Simulation summary

Calculations on a Zn atom (bonded to 4 O; 3.38 Å from the defect) at interstitial H (charge -1; as a hydroxyl; nearest metals Zn at 2.2 Å, In at 2.6 Å, Ga at 2.6 Å, In at 2.7 Å and In at 2.8 Å) in a-InGaZnO4 (cooling rate 3 K/ps) with LAK on r2SCAN geometries (remark: such values missed their lab check; a learned potential made the glass; metals trap two of the electrons, and in HSE06 such forms are almost never as stable as charge +1; includes a lasting rearrangement of the glass) yield a C_Q(⁶⁷Zn) of -20.4 MHz.